DFT results

KLi2SbS4 in I-42m, No. 121 by HSE06's gap, shifted by Allen-Heine-Cardona theory (r²SCAN) and a learned potential's expansion (of a structure that only it relaxed) -> renormalized bandgap at room temperature with phonons from r²SCAN 2.83 eV